Simulation summary

crystal; space group; theory; result
Li6Pd5As; P2/m; DFT-r2SCAN; phonon-limited resistivity at room temperature along the most conductive direction (r2SCAN) 7.16 μΩ·cm
KMgB4; P6/mmm; DFT-r2SCAN; "phonon-limited resistivity at room temperature along the most conductive direction (r2SCAN) 12.17 μΩ·cm; resistivity ratio of the least conductive to the most conductive direction at the r2SCAN level 4.52; electrical resistivity due to phonon scattering at 77 K, calculated with Ziman's formula and the r2SCAN functional 0.33 μΩ·cm; temperature coefficient of resistivity (TCR) due to electron-phonon scattering at room temperature, calculated with r2SCAN 0.578 % per K; electron transport lifetime τ_tr at room temperature (Drude model, r2SCAN) 10.1 fs; ħω_p (r²SCAN) 5.44 eV"
Dy₂Ni₂Sn; P4/mbm; DFT-r2SCAN; phonon-limited resistivity at room temperature along the most conductive direction (r2SCAN) 18.02 μΩ·cm
ScZrCN; R3m; DFT-r2SCAN; "phonon-limited resistivity at room temperature along the most conductive direction (r2SCAN) 44.39 μΩ·cm; resistivity ratio of the least conductive to the most conductive direction at the r2SCAN level 1.01; electrical resistivity due to phonon scattering at 77 K, calculated with Ziman's formula and the r2SCAN functional 2.20 μΩ·cm; phonon-limited (1/ρ)(dρ/dT) at room temperature 0.481 % per K; electron transport lifetime τ_tr at room temperature (Drude model, r2SCAN) 23.0 fs; ħω_p (r²SCAN) 2.19 eV"
Dy2InGe2; P4/mbm; DFT-r2SCAN; "phonon-limited resistivity at room temperature along the most conductive direction (r2SCAN) 40.00 μΩ·cm; resistivity ratio of the least conductive to the most conductive direction at the r2SCAN level 1.54; electrical resistivity due to phonon scattering at 77 K, calculated with Ziman's formula and the r2SCAN functional 10.10 μΩ·cm; temperature coefficient of resistivity (TCR) due to electron-phonon scattering at room temperature, calculated with r2SCAN 0.349 % per K; electron momentum relaxation time at room temperature (Drude model) 6.9 fs; ħω_p (r²SCAN) 3.68 eV"
LiCu; R-3m; DFT-r2SCAN; "phonon-limited resistivity at room temperature along the most conductive direction (r2SCAN) 8.33 μΩ·cm; resistivity ratio of the least conductive to the most conductive direction at the r2SCAN level 2.09; electrical resistivity due to phonon scattering at 77 K, calculated with Ziman's formula and the r2SCAN functional 1.70 μΩ·cm; temperature coefficient of resistivity (TCR) due to electron-phonon scattering at room temperature, calculated with r2SCAN 0.365 % per K; electron transport lifetime τ_tr at room temperature (Drude model, r2SCAN) 11.3 fs; ħω_p (r²SCAN) 6.56 eV"
ScZr4B4C3; P-3m1; DFT-r2SCAN; phonon-limited resistivity at room temperature along the most conductive direction (r2SCAN) 19.31 μΩ·cm
V₃NiB₅; Cmcm; DFT-r2SCAN; "phonon-limited resistivity at room temperature along the most conductive direction (r2SCAN) 19.88 μΩ·cm; resistivity ratio of the least conductive to the most conductive direction at the r2SCAN level 3.11; electrical resistivity due to phonon scattering at 77 K, calculated with Ziman's formula and the r2SCAN functional 1.13 μΩ·cm; phonon-limited (1/ρ)(dρ/dT) at room temperature 0.486 % per K; electron transport lifetime τ_tr at room temperature (Drude model, r2SCAN) 17.5 fs; ħω_p (r²SCAN) 3.24 eV"